amorphous SiO$_{2}$ with 4.1×10¹⁴ OH/cm², reaction [CH3O3S]* + Hf(NMe2)4 → NMe2* + [CH3O3S]Hf(NMe2)3 (Hf(NMe2)4 = tetrakis(dimethylamido)hafnium) at a full inhibitor layer of methanesulfonic acid (bound by MeSO3H + OH* → CH3SO3* + H2O; 3.4 per nm²), less one molecule per cell,, 1.45 nm² supercell by HSE06-D3(BJ)//r2SCAN+rVV10 (remark: not checked against measurements; one patch of a glass that a learned potential made; the separated products may be too high; the slab has a lower form) → reaction energy (from the separated reactants to the separated products) -0.64 eV
hydroxylated m-HfO$_{2}$($\bar{1}$11) with terminal and bridging OH coverages of 2.3 and 2.3 nm⁻², C atom (in C9H24HfN3; bonded to 2 H, N and C; one of 3 alike) of the adsorbed product of the step O-H* + Hf(NEtMe)4 → O-Hf(NEtMe)3* + HNEtMe, adsorbed at an areal density of 0.76/nm² by PBEsol ΔSCF on r2SCAN+rVV10 geometries (remark: its lab check passed, but had no case like this; the product may have lower forms) → core-level C 1s binding energy (from the vacuum level of the adsorbate-free surface, calibrated to one measured line) 290.33 eV
BaH⁻ formation by electron attachment to gas-phase BaH$_{2}$ with loss of a neutral hydrogen atom by B2GP-PLYP-D3(BJ)//ωB97X-D3(BJ) (remark: not checked against measurements) → thermochemical threshold energy at 0 K 1.56 eV
gaseous GeClI3⁺, doublet, cation of: chlorotriiodogermane by ωB97X-D3(BJ) → Ge-Cl distance 2.084 Å, shortest Ge-I distance (center to ligand) 2.408 Å, longest Ge-I distance (center to ligand) 2.515 Å, smallest Cl-Ge-I angle 111 degrees, largest Cl-Ge-I angle 117 degrees, smallest I-Ge-I angle 79 degrees
vacant O site near the interface of amorphous Al$_{2}$O$_{3}$ on bixbyite-phase In$_{2}$O$_{3}$(001), 0.1 Å into the bixbyite In2O3 from interface 2, total charge 0, reaction: the O vacancy + H2 → 2 H on its cations by HISS (remark: one path at one site in one model; may include a change elsewhere in the stack; more than one step, with one saddle converged; not checked against measurements) → forward barrier 1.39 eV, reverse barrier 1.97 eV
Si$_{3}$N$_{4}$/Al$_{0.25}$Ga$_{0.75}$N (polar faces), N atom (bonded to 3 Si at 1.71 to 1.83 Å; 6.3 Å from the defect's centre; 5.7 Å into the amorphous Si3N4 from the interface at the metal face (0001) of Al0.25Ga0.75N) at interstitial H (charge +1; 1.5 Å into the amorphous Si3N4 from the interface at the metal face (0001) of Al0.25Ga0.75N) in a stack by r2SCAN ΔSCF on HSE06 geometries (remark: atoms' shifts narrowly missed their lab check; one small model of the interface) → core-level N 1s binding-energy shift (relative to the same atom without the defect) 0.21 eV
O at the Σ11 (113)[1-10] symmetric tilt grain boundary in fcc Cu, interstitial, 4.72 solute atoms per nm² by r2SCAN + Landauer transport (remark: this method missed its lab check on pure metals' clean boundaries; may not be converged) → specific resistance added to the clean boundary's 0.621 fΩ m², specific resistance 0.686 fΩ m², mean electron reflection probability 43.7 %, Landauer conductance per area 0.6378 ×10¹⁵ S/m²
low-density amorphous InGaZnO$_{4}$ (5.24 g/cm³), O atom (bonded to 1 In, 1 Ga and 2 Zn at 1.94 to 2.20 Å), quenched, defect-free, sample ID 7 by r2SCAN (remark: such values missed their lab check; a learned potential made the glass) → quadrupole coupling C_Q of ¹⁷O 2.82 MHz, field-gradient asymmetry η 0.48
reaction BBB(a) → B2(a) + B(a) on PtSi(011), Si termination, b < a < c axis convention by harmonic transition-state theory on RPBE//rev-vdW-DF2 (remark: the surface itself rearranges; a lower minimum than the products' lies just after the saddle) → log10 of the backward rate constant in s⁻¹ (300 °C, per site at unit coverages) 11.8
the aqueous reaction H2O + Si(OH)2(OSiH3)(CH2SiH3) → SiH3(OH) + Si(OH)3(CH2SiH3), undissociated molecules at 1 mol/L in pure water, no explicit solvent by ωB97M-V/C-PCM//B3LYP-D4 (remark: checked against only a few measurements) → Gibbs energy of reaction at 25 °C 6.5 kJ/mol
first transition state in the aqueous cleavage of the Si-C bond of Si(OH)3-CH2SiH3 (a cluster model of SiC or SiCO) by H3PO4, 3 further explicit waters, etchant at 1 mol/L, dissociative path; at this point: H transfer by ωB97M-V/SMD//B3LYP-D4 → Si-C Wiberg bond order (bond to the leaving group) 0.52, intrinsic atomic orbital charge on the central Si 1.91 e, intrinsic atomic orbital charge on the leaving C -1.12 e
LaMgAg (space group P-62m), r2SCAN structure by LAK + Boltzmann transport with a constant relaxation time (remark: the same calculation in r2SCAN missed its lab check on Hall coefficients for a constant mean free path) → ordinary weak-field Hall coefficient at 295 K (negative if electron-like) (field along a) 1.63 ×10⁻¹⁰ m³/C, ordinary weak-field Hall coefficient at 295 K (negative if electron-like) (field along c) 8.93 ×10⁻¹⁰ m³/C, ordinary weak-field Hall coefficient at 295 K (negative if electron-like) (averaged over directions) 4.06 ×10⁻¹⁰ m³/C
an isolated pair of neutral Na and Sn atoms, lowest electronic state found, relative to the separate atoms by scalar-relativistic r2SCAN (remark: not checked against measurements) → interaction energy (0.6 Å apart) 607.7 eV, interaction energy (0.7 Å apart) 372.4 eV, interaction energy (0.8 Å apart) 240.3 eV, interaction energy (0.9 Å apart) 154.6 eV, interaction energy (1 Å apart) 97.52 eV, interaction energy (1.1 Å apart) 62.01 eV
dissociation of adsorbed SiH$_{2}$N(CH$_{3}$)$_{2}$ into adsorbed SiHN(CH$_{3}$)$_{2}$ and an adsorbed H atom on Ni-terminated δ-Ni$_{2}$Si(100) (axes b < a < c) by rev-vdW-DF2 (remark: not checked against measurements) → reaction energy (each species adsorbed separately) 0.24 eV
aqueous [AuI$_{3}$]²⁻ ion, trigonal planar, singlet by ωB97M-V/SMD//B3LYP-D4 with no outer waters → intrinsic atomic orbital charge on Au 0.31 e, mean intrinsic atomic orbital charge per I ligand -0.77 e
In-Ga-Zn oxide (amorphous, 1:3:2 metal atomic ratio), O atom (neighbours Ga at 1.80 Å (which has 3 O), Zn at 1.94 Å (4 O), Zn at 2.01 Å (4 O); 1.85 Å from the defect) at an O vacancy (charge +1; the missing O was bonded to 2 Ga and 1 Zn; nearest metals Ga at 1.6 Å, Ga at 1.9 Å, Zn at 2.1 Å, Zn at 3.8 Å and Ga at 3.8 Å) by LAK on r2SCAN geometries (remark: not checked against measurements; a learned potential made the glass; this form is never the stable one in HSE06) → isotropic ¹⁷O hyperfine coupling -52.9 MHz, principal ¹⁷O hyperfine value (smallest in size) -40.0 MHz, principal ¹⁷O hyperfine value (middle in size) -40.6 MHz, principal ¹⁷O hyperfine value (largest in size) -78.1 MHz
Ge (germanium), erbium at a substitutional site by DD-RSH-CAM + a hydrogenic model with r2SCAN's band mass (remark: an unsure finite-size correction; spin-orbit coupling matters here, and is left out; this method missed its lab check; 4f levels left out) → transition level above valence band (0/-1) 0.01 eV, transition level below conduction band (0/-1) 0.70 eV
gaseous AlF(NH2)2, name: diamidofluoroaluminium by ωB97X-D3(BJ) → Hirshfeld charge on the Al atom 0.67 e, Hirshfeld charge on the F atom -0.31 e, Hirshfeld charge on each amido ligand -0.18 e
Si(100)-(2×1) surface with every surface dimer terminated by one H per atom, etch step (*O)2(*SiH)SiF + HF(g) + H2O(g) → (*O)2SiF2 + *SiH2 + H2O(g) (HF breaking the Si-Si dimer bond, with H2O as the proton's relay; O inserted in two of its back bonds), 1.18 nm² surface cell by RPBE//r2SCAN+rVV10 (remark: r2SCAN+rVV10 missed its lab check on barriers) → activation barrier (from the adsorbed state) 1.35 eV, transition-state energy (relative to the separated reactants) 1.13 eV, reverse barrier (from the adsorbed products) 2.47 eV
HF on fluorinated wurtzite ZnO(10$\bar{1}$0) with 11.9 F/nm², coverage 0.75 per nm², reacted: split into F (on Zn) and H (on O), 1 F-H bond opened by HSE06-D3//r2SCAN+rVV10 (remark: not checked against measurements; the surface is metastable, as it has a lower form; other products may be lower) → reactive adsorption energy from the gas (negative if exothermic) -1.00 eV
uncovered (110) face of molybdenum, surface Mo atom (bonded to 10 Mo, and to O of the adsorbate; level with the adsorbate-free surface's top heavy atom; one of 2 alike) beside intact adsorbed hexafluoroacetylacetone (enol), adsorbed at an areal density of 0.89/nm² by r2SCAN on r2SCAN+rVV10 geometries → Bader charge of Mo (ground state) 0.07 e, Bader charge of Mo (with the core hole, counting its charge) -0.35 e, range of the initial-state Mo 3d5/2 shifts over the like atoms (highest less lowest) 0.13 eV
OH-covered bixbyite Y$_{2}$O$_{3}$(111), bridging OH site density 3.1 per nm², reaction O-H* + MoO2Cl2 → O-MoO2Cl* + HCl (first ligand exchange), 1.94 nm² surface cell by r2SCAN+rVV10 → H-Cl distance at the transition state (a bond that the reaction forms) 1.67 Å, Mo-O distance at the transition state (a bond that the reaction forms) 1.87 Å, O-H distance at the transition state (a bond that the reaction breaks) 1.10 Å, Mo-Cl distance at the transition state (a bond that the reaction breaks) 3.07 Å, lower bound on the transition state's imaginary frequency 174 cm-1
reaction CH$_{2}$NH$_{2}$(a) → CH$_{2}$NH(a) + H(a) on IrSi(011), Si termination, b < a < c axis convention by RPBE//rev-vdW-DF2 (remark: not checked against measurements) → reaction energy (each species adsorbed separately) 0.17 eV
two-atom system of uncharged B and Ni in free space, lowest-energy state found, μ > 0 for Ni(δ+) polarity by scalar-relativistic r2SCAN → dipole moment (0.8 Å apart) -0.45 D, dipole moment (0.9 Å apart) -0.37 D, dipole moment (1 Å apart) -0.18 D, dipole moment (1.1 Å apart) 0.10 D, dipole moment (1.2 Å apart) 0.41 D, dipole moment (1.3 Å apart) 0.73 D
gaseous BBr3(PMe3), name: tribromo(trimethylphosphine)boron by binary-encounter-Bethe (BEB) theory on Hartree-Fock orbitals with an ωB97M-V threshold (remark: not checked against measurements) → total electron-impact ionization cross section at 70 eV 25.3 Å², total electron-impact ionization cross section at 100 eV 24.0 Å², total electron-impact ionization cross section at 200 eV 18.3 Å², total electron-impact ionization cross section at 500 eV 10.4 Å², total electron-impact ionization cross section at 1000 eV 6.20 Å²
vacancy-compensated Gd-doped Pca2₁ HfO$_{2}$, Gd on 6.25% of cation sites and vacancies on 1.56% of O sites, fully relaxed, single Hf$_{30}$Gd$_{2}$O$_{63}$ SQS by r2SCAN → mean static permittivity (at fixed strain) 21.9, static permittivity along the long axis a (at fixed strain) 19.3, static permittivity along b (at fixed strain) 23.4, static permittivity along the polar axis c (at fixed strain) 23.1
thermal ALD of RhSi on Si-terminated MnP-type RhSi(011) (axes b < a < c) from Rh(acac)3, then SiCl4, then H2, doses: 10 Pa for 2 s then 100 Pa for 10 s then 100 Pa for 10 s, with 5 s purges, acac: acetylacetonate by a mean-field microkinetic model on rev-vdW-DF2 (worse than guessing on published processes) (remark: this model missed its lab check; growth from the precursor alone may be false; the model has no sink for the precursor's carbon, so any that stays limits growth; self-limited growth, off the film's composition, with solid C favoured; not yet steady) → net Rh growth per cycle (300 °C) 0.55 atoms/nm², net Si growth per cycle (300 °C) 0.13 atoms/nm²
amorphous GaZnO_x (Ga/Zn = 1/1), Ga atom (bonded to 4 O; 3.73 Å from the defect) at interstitial H (charge -1; as a hydroxyl; nearest metals Ga at 2.2 Å, Ga at 2.4 Å, Zn at 2.4 Å, Zn at 2.6 Å and Zn at 2.7 Å) by HSE06 on r2SCAN geometries (remark: such values missed their lab check; a learned potential made the glass; metals trap two of the electrons, and in HSE06 such forms are almost never as stable as charge +1; includes a lasting rearrangement of the glass) → quadrupole coupling C_Q of ⁷¹Ga 21.0 MHz
an isolated pair of neutral Fe and W atoms, lowest electronic state found, head-on collision, by centre-of-mass energy by scalar-relativistic ωB97M-V (remark: not checked against measurements) → distance of closest approach (at 300 eV) 0.841 Å, distance of closest approach (at 1000 eV) 0.638 Å, distance of closest approach (at 3000 eV) 0.4627 Å
bixbyite In2O3 (space group Ia-3), N on O's site next to N on O's site, charge +1, spin 1/2, about C2 symmetry, nucleus: O with 4 In at 2.13 to 2.24 Å, 2.77 Å from the atom with the most spin, mean of 2 alike by DD-PBE0 on HSE06 geometries → isotropic ¹⁷O hyperfine coupling a -15.2 MHz, axial ¹⁷O hyperfine coupling b (A∥ = a + 2b) -4.35 MHz, quadrupole coupling eQVzz/h of ¹⁷O 1.77 MHz, net spin on the atom (in its Voronoi cell) 0.026 electrons
α-gallium oxide, interstitial copper by G0W0 from r2SCAN + r2SCAN relaxation energies (remark: a lower state may be missing; less sure for a partly filled d or f shell; the host's gap may be too narrow; not converged with the cell's size; not checked against measurements) → transition level above valence band (+2/+1) 3.21 eV
H atom transfer from adsorbed CH$_{2}$CHCHC to the Si-terminated (112) surface of tetragonal WSi$_{2}$, leaving CHCHCHC* by rev-vdW-DF2 (remark: this method missed its lab check; the surface itself rearranges) → activation barrier from the adsorbed reactant 1.44 eV